Computed values

crystal; symmetry; system; method; result
CuBSeS; Cc; temperature: 300, bands: hse06, carriers: holes, doping: 19; perturbation theory (r2SCAN); ε∞ (AMSET input) 8.4
LiNi2MnO4; Cmmm; -; harmonic phonons (r2SCAN+U, with PBEsol+U's Born charges); "softest zone-centre optic mode frequency (r²SCAN+U, negative when imaginary) 160 cm^-1; r2SCAN+U maximum zone-center phonon frequency without the nonanalytic correction 580 cm^-1; minimum phonon frequency over cell-doubling q-points calculated with r2SCAN+U (negative values indicate imaginary modes) 100 cm^-1; imaginary soft-mode frequency from r2SCAN with a Hubbard U correction (most negative value, 0 if none) 0 cm^-1; phonon ω_max (r2SCAN+U) 638 cm^-1; ⟨ωph⟩ (r2SCAN+U) 341 cm^-1"